Simulation summary

crystal, space group, method, computed direct gap E_g^dir [eV], experiment
Ag2GaAlS4, I-4, HSE06, 2.71, -
LaFeSnO5, C2/c, r2SCAN+U+rVV10, 3.02, -
CaF2, P42/mnm, HSE06, 8.98, "CaF2 (fluorite, Fm-3m): smallest direct gap 11.7 eV (single crystal, Γ15-Γ1 interband transition, above exciton peak, reflection spectra)"
AgMnSbO4F2, P21/c, r2SCAN+U+rVV10, 1.36, -